| Compound | Symmetry | Case | Functional | Remark | Result |
|---|---|---|---|---|---|
| a-SiO2 (4.1 F/nm²) | - | C atom (bonded to 2 H, N and C; C-N 1.51 Å, C-C 1.52 Å) of intact adsorbed Hf(NEt2)4, adsorbate coverage of 0.69 per nm² | PBEsol ΔSCF on r2SCAN+rVV10 geometries | its lab check passed, but had no case like this; one small patch, and a learned potential made the glass; the surface is metastable, as it has a lower form | C 1s core-level binding energy (CLBE, from the surface's pre-adsorption vacuum level, aligned to one measured peak) 291.69 eV |
| baddeleyite-type hafnium oxide | - | La on the Hf site next to Si on the Hf site, charge 0, spin 1/2, about C1 symmetry, nucleus: Si with 5 O at 1.67 to 1.84 Å, part of the defect, 2.99 Å from the atom with the most spin | r2SCAN on HSE06 geometries | a lower, rearranged state exists; the isotropic part lacks core polarization | A_iso(²⁹Si) 17.4 MHz; ²⁹Si anisotropic HFCC A_aniso (A∥ = A_iso + 2A_aniso) -0.30 MHz |
| cubic BAs | F-43m | As on B's site next to As on B's site, charge 0, atom: B with 4 As at 2.05 to 2.09 Å, 3.5 Å from the defect | HSE06 ΔSCF on r2SCAN geometries | such values missed their lab check, which had only other elements; one k-point can split like atoms by about 0.3 eV | B 1s BE shift vs. pristine crystal 0.12 eV |
| a-InGaZnO (In:Ga:Zn = 2:3:1) | - | In atom (bonded to 6 O at 2.04 to 2.63 Å), non-defective cell, melt-quench realization 4 | LAK on r2SCAN geometries | such values missed their lab check, which had only other elements; a learned potential made the glass | ¹¹⁵In NMR quadrupolar coupling parameter C_Q -234 MHz |
| intermediate in the aqueous cleavage of the Si-O bond of Si(CH3)(OH)2-OSiH3 (a cluster model of a low-k organosilicate) by F⁻ | - | no further explicit waters, etchant at 1 mol/L, associative path; at this point: adduct | B3LYP-D4/C-PCM | - | Si(central)–O(leaving) bond length 1.759 angstrom; new-bond length d(Si–F) 1.818 angstrom; angle θ between the newly formed bond and the bond to the leaving group (LG) 175 deg |
| H interstitial near where HfO2 meets the (110) face of GaAs | - | 6.2 Å into the GaAs from interface 2, the lower (110) face of GaAs against HfO2, bonded to 1 As + 1 Ga at charge +1, bonded to 1 Ga at charge -1 | HSE06 hybrid DFT | one site in one model; shallow levels aren't counted; its depth differs with its charge | stable charge state at the VBM of GaAs 1 e; stable charge state at the CBM of GaAs -1 e |
| O vacancy capturing one H in amorphous In-Y-O (In:Y = 5:1) | - | - | HSE06 (relaxed in HSE06) | a learned potential made the glass; not checked against measurements; the RPA puts such levels lower in energy; some of its traps are shallow in r2SCAN, and may ionise in a larger cell | σ of ε(+1/-1) over sites 0.25 eV; standard deviation among sites of the charge-state transition level (+1/-1), after any energetically downhill hop in either charge state 0.24 eV |
| non-crystalline In-Ga oxide of metal composition In:Ga = 1:2 | - | O atom (bonded to 3 Ga at 1.88 to 1.91 Å), non-defective cell, melt-quench realization 4 | r2SCAN with semicore states | such values missed their lab check; a learned potential made the glass | NQCC C_Q for ¹⁷O 6.20 MHz |
| cubic yttrium oxide | - | Zr on the Y site, charge 0, spin 1/2, on the Y site with 6 O at a mean 2.28 Å, about C3 symmetry, nucleus: Zr with 6 O at 2.17 to 2.25 Å, part of the defect and with the most spin | HSE06 hybrid DFT | - | atomic spin population (Voronoi partitioning) 0.472 electrons; l = 0 projected spin population in the atom's PAW sphere 0.048 electrons; N_d↑ − N_d↓ in the atom's PAW sphere 0.289 electrons |
| amorphous InGaZnO4 quenched at 3 K/ps | - | O atom (bonded to 1 In, 2 Ga and 1 Zn; 2.99 Å from the defect) at an O vacancy with one H 2.9 Å away (charge -1; as H on metal; the missing O was bonded to 3 In; the metals nearest to the vacant site are In at 1.9 Å, In at 1.9 Å, In at 2.0 Å, Zn at 2.9 Å and Ga at 3.5 Å) | LAK on r2SCAN geometries | such values missed their lab check; a learned potential made the glass; metals trap two of the electrons, and in HSE06 such forms are almost never as stable as charge +1; includes a lasting rearrangement of the glass | NQCC C_Q for ¹⁷O -2.06 MHz |
| a-Si3N4 with 4.3 NH2 sites and 4.3 NH sites per nm² of surface | - | O atom (in a molecule with no bond to the surface; bonded to H and C; accepting an H bond from N, donating an H bond to N) of intact adsorbed acetic acid, adsorbate coverage of 0.86 per nm² | HSE06 ΔSCF on r2SCAN+rVV10 geometries | not checked against measurements; one small patch, and a learned potential made the glass; the surface is metastable, as it has a lower form | O 1s binding energy shift relative to O bonded to H and C in gas-phase AcOH -3.27 eV |
| α-AlF3(01-12) at its sixfold site | - | reaction AlH2* + F* + H2(g) → AlH3* + HF(g) at a top Al atom (originally bonded to 6 F), 1.92 nm² cell | HSE06-D3(BJ)//r2SCAN+rVV10 | not checked against measurements | reaction energy ΔE for taking up the ligand 2.05 eV |